Computed values

| compound | space group | method | least pitch of two waveguides at 1310 nm [nm] |
|---|---|---|---|
| Al5 C3 N1 | P6_3/mmc | MPB, on r2SCAN with the gap of HSE06 | 1356 |
| Ba2 Cu2 S3 | C2/m | MPB, on r2SCAN with the gap of HSE06 | 1335 |
| Cu1 La1 Te2 | P2_1/c | MPB, on r2SCAN with the gap of HSE06 | 854 |
| Al2 Si1 Te1 | I-42d | MPB, on r2SCAN with the gap of HSE06 | 988 |
| silicon ditelluride (SiTe2) | I-42d | MPB, on r2SCAN with the gap of HSE06 | 982 |
| Cs1 O2 Tl1 | R-3m | MPB, on r2SCAN+rVV10 with the gap of HSE06 | 1665 |
| Cu2 S3 Si1 | Cmc2_1 | MPB, on r2SCAN with the gap of HSE06 | 1218 |
| In2 Mg3 S6 | R3 | MPB, on r2SCAN+rVV10 with the gap of HSE06 | 1841 |
| Cu2 In2 S5 Zn1 | C222_1 | MPB, on r2SCAN with the gap of HSE06 | 1245 |
| Cu3 Lu1 S3 | R-3 | MPB, on r2SCAN with the gap of HSE06 | 1121 |
| InGeTe3 | P-31m | MPB, on r2SCAN with the gap of HSE06 | 783 |
| KLaSe2 | R-3m | MPB, on r2SCAN with the gap of HSE06 | 1642 |
| La1 Te2 Tl1 | R-3m | MPB, on r2SCAN+rVV10 with the gap of HSE06 | 1061 |
| ScInTe3 | Cmc21 | MPB, on r2SCAN with the gap of HSE06 | 957 |
| Sr4Se3S | R-3m | MPB, on r2SCAN with the gap of HSE06 | 1857 |
| ordered MgTe0.25Se0.5S0.25 | P6_3/mmc | MPB, on r2SCAN+rVV10 with the gap of HSE06 | 1373 |